{"formula": "Hf5Ge3", "sg": "P6_3/mcm", "case": "W incorporated on the Hf sublattice (8-fold site), on 1 of 20 sublattice sites", "xc": "PET-OMat-S (machine-learned potential)", "substitution energy E_sub [eV]": 0.94}
{"formula": "PtNiSi", "sg": "P4/nmm", "xc": "r²SCAN+SOC", "density of electronic states g(E) within roughly 0.4 eV on either side of the Fermi level [states/eV per atom]": 0.165}
{"formula": "AuCu3-type YTl3", "sg": "Pm-3m", "case": "(111)-oriented surface, t_film = 5.4 Å", "xc": "DFT-LDA", "E_vac − EF [eV]": 3.88}
{"formula": "Zr2Ru3NiSi3", "sg": "Amm2", "xc": "WC", "remark": "doubtful: it includes the strain energy of another functional's geometry", "heat of formation [eV atom⁻¹]": -0.72}
{"formula": "CoNi2", "sg": "P-3m1", "xc": "rVV10", "density of electronic states g(E) within roughly 0.2 eV on either side of the Fermi level [states/eV per atom]": 1.184, "average vF [10⁵ m/s]": 3.082, "degree of spin polarisation around EF [%]": -73.35, "largest on-site spin moment [Bohr magnetons]": 1.648}
{"formula": "Mg3GaAlN4", "sg": "Cc", "case": "neutral vacant Ga site, 36-site supercell", "xc": "HSE06 hybrid DFT", "remark": "doubtful", "total spin magnetic moment of the cell [Bohr magnetons]": 3}
{"formula": "ZnSnF6", "sg": "R-3", "xc": "WC", "heat of formation [eV atom⁻¹]": -2.42}
{"formula": "Ca2Cu3Ge", "sg": "P6_3/mmc", "case": "Sn incorporated on the Ge sublattice, on 1 of 6 sublattice sites", "xc": "r2SCAN meta-GGA", "cell length a [Å]": 5.362, "unit-cell parameter c [Å]": 8.516, "average distance from the dopant site to its 6 nearest neighbors [Å]": 2.707, "change in average atomic volume [%]": 1.605}
{"formula": "RhCu3", "sg": "I4/mmm", "case": "Ag incorporated on the Cu sublattice (site 1 of 2), on 1 of 24 sublattice sites", "xc": "DFT (PBEsol)", "substitution energy E_sub [eV]": 0.52}
{"formula": "SnPb5SeTe5", "sg": "Pm", "xc": "r2SCAN meta-GGA", "heat of formation [eV atom⁻¹]": -0.49}
{"formula": "Ti2Ge", "sg": "P6_3/mmc", "case": "(10-10)-oriented surface, t_film = 11.6 Å", "xc": "r2SCAN meta-GGA", "surface energy per unit area [J/m²]": 2.18}
{"formula": "PdNi2Sn", "sg": "P4/mmm", "xc": "r²SCAN+rVV10", "density of electronic states g(E) within roughly 0.4 eV on either side of the Fermi level [states/eV per atom]": 0.702}